- pyrolusite (MnO2), +2.25% shear deformation between [100] and [001]: PBEsol net moment 0.00 μB per atom
- VHf3CN3 in Amm2, orthorhombic, +1.5% shear deformation between [010] and [001]: LDA net moment 0.03 μB per atom
- AlRuBi2O6 in C2/m, monoclinic: PBEsol net moment 0.07 μB per atom
- Mn2LaSi2 in I4/mmm, tetragonal, +3% equibiaxial strain in (001): PBEsol net moment 0.69 μB per atom [lab value: unstrained Mn2LaSi2 (ThCr2Si2 type, I4/mmm): saturation moment per atom = 0.616 μB (powder, 4.2 K, at 20 kOe, Faraday method)]
- Ni8Ta6Be15 in Fm-3m, cubic: PBE net moment 0.00 μB per atom
- MgVPCl in P4/mmm, -0.75% biaxial strain in the (001) plane: LDA (VWN) net moment 0.00 μB per atom
- B20 MnSi, -0.5% equibiaxial strain in (001): PBEsol net moment 0.48 μB per atom [lab value: unstrained MnSi (B20, P213): saturation moment per atom = 0.2 μB (spontaneous moment per Mn; helimagnetic in zero field)]
- FeSbS2Te2 in P-6m2, hexagonal: rev-vdW-DF2 net moment 0.22 μB per atom